DFT results

- CaMgIn2 (Fm-3m): SevenNet-l3i5 (machine-learned potential) (remark: without LO-TO splitting) ω_max(Γ) 164 cm-1